r²SCAN run on Fe4Ru7PdSn4 intermetallic (P-43m) finished: shear elastic modulus = 98 GPa, modulus of elasticity = 254 GPa
r²SCAN run on W6Mn23 intermetallic (P1) finished: shear elastic modulus = 78 GPa, modulus of elasticity = 184 GPa
r²SCAN run on NaCuMn3Se4 (sodium copper manganese selenide) (P-43m) finished: shear elastic modulus = 9 GPa, modulus of elasticity = 25 GPa
r2SCAN+U run on FeGaRh2O6 (P-6m2) finished: shear elastic modulus = 91 GPa, modulus of elasticity = 239 GPa
r²SCAN run on TiMo6S8 (R-3) finished: shear elastic modulus = 36 GPa, modulus of elasticity = 94 GPa
r2SCAN+U run on CuTcO3 (Cc) finished: shear elastic modulus = 71 GPa, modulus of elasticity = 192 GPa
r2SCAN+rVV10 run on NaAlVO4F (C2/c) finished: shear elastic modulus = 55 GPa, modulus of elasticity = 137 GPa
r²SCAN run on Co3Ni4 (I4/mmm) finished: shear elastic modulus = 103 GPa, modulus of elasticity = 269 GPa
r²SCAN run on W2Mo2Mn3 intermetallic (P6/mmm) finished: shear elastic modulus = 120 GPa, modulus of elasticity = 299 GPa
r2SCAN+U run on Fe7(BF4)2F19 (R-3) finished: shear elastic modulus = 43 GPa, modulus of elasticity = 97 GPa
r2SCAN+U run on WBO4 (I41/a) finished: shear elastic modulus = 186 GPa, modulus of elasticity = 477 GPa
LAK run on ZnSi3P2 (I-4m2) finished: shear elastic modulus = 66 GPa, modulus of elasticity = 159 GPa
r2SCAN+rVV10 run on K2SeI6 (P21/c) finished: shear elastic modulus = 5 GPa, modulus of elasticity = 14 GPa
r2SCAN+rVV10 run on CaMgSe2 (calcium magnesium selenide) (R-3m) finished: shear elastic modulus = 39 GPa, modulus of elasticity = 96 GPa
r²SCAN run on BeTe (F-43m) finished: shear elastic modulus = 43 GPa, modulus of elasticity = 103 GPa
r²SCAN run on MgZn2GaN3 (magnesium zinc gallium nitride) (P63mc) finished: shear elastic modulus = 79 GPa, modulus of elasticity = 201 GPa
r2SCAN+rVV10 run on BaIn2BiSb (barium indium bismuth antimonide) (Pm) finished: shear elastic modulus = 21 GPa, modulus of elasticity = 53 GPa
r²SCAN run on Tb2MgS4 (terbium magnesium sulfide) (Fd-3m) finished: shear elastic modulus = 26 GPa, modulus of elasticity = 70 GPa
r²SCAN run on LaNb2O6 (lanthanum niobium oxide) (C2/m) finished: shear elastic modulus = 61 GPa, modulus of elasticity = 159 GPa
r²SCAN run on MgAl2S4 (Pmn21) finished: shear elastic modulus = 22 GPa, modulus of elasticity = 56 GPa
r²SCAN run on HoFe2Ge2 (holmium iron germanide) (I4/mmm) finished: shear elastic modulus = 58 GPa, modulus of elasticity = 148 GPa
r²SCAN run on WReCN (P63/mmc) finished: shear elastic modulus = 267 GPa, modulus of elasticity = 656 GPa
r²SCAN run on Mg5Co2Ni6Zn3 intermetallic (R-3m) finished: shear elastic modulus = 59 GPa, modulus of elasticity = 151 GPa
r2SCAN+U run on AgCrO4 (P4/n) finished: shear elastic modulus = 13 GPa, modulus of elasticity = 30 GPa